{"formula": "InBAlAs3", "sg": "Imm2", "case": "Al_{i} (q = 0) defect, 30 atoms per supercell, pure elements as reference", "xc": "r2SCAN", "remark": "doubtful: it includes the strain energy of another functional's geometry", "defect formation energy [eV]": 1.90}
{"formula": "V3S4", "sg": "P63/m", "case": "Va_{S} (q = 0) defect (6-fold site), 28-atom host supercell, S-rich regime", "xc": "PW91", "remark": "doubtful: it includes the strain energy of another functional's geometry", "defect formation energy [eV]": 2.54}
{"formula": "NbWSe2Te2", "sg": "P-6m2", "case": "neutral Cu interstitial, 24-atom cell, from the pure elements", "xc": "r2SCAN", "remark": "doubtful: it includes the strain energy of another functional's geometry", "defect formation energy [eV]": 0.02}
{"formula": "Li4Cl3Br", "sg": "R-3m", "case": "Va_{Li} (q = 0) defect (next to 6 Cl), 32 atoms per supercell, pure elements as reference", "xc": "PBE+D3", "remark": "doubtful: it includes the strain energy of another functional's geometry", "defect formation energy [eV]": 4.35}
{"formula": "MoSiC2", "sg": "P63mc", "case": "Va_{Si} (q = 0) defect, 32 atoms per supercell, pure elements as reference", "xc": "PBE", "defect formation energy [eV]": 3.63}
{"formula": "SnGe3Si2N8", "sg": "Pm", "case": "Sn_{Si} (q = 0) defect (site 1 of 2), 28 atoms per supercell, pure elements as reference", "xc": "PET-OMat-S (machine-learned potential)", "defect formation energy [eV]": 4.12}
{"formula": "InGa3P3As", "sg": "P3m1", "case": "As_{Ga} (q = 0) defect (next to 3 As and 1 P), 32 atoms per supercell, pure elements as reference", "xc": "PET-OMat-S (machine-learned potential)", "defect formation energy [eV]": 1.89}
{"formula": "Hf3ZrN4", "sg": "Pm-3m", "case": "Va_{N} (q = 0) defect (next to 6 Hf), 32 atoms per supercell, pure elements as reference", "xc": "r2SCAN", "defect formation energy [eV]": 3.55}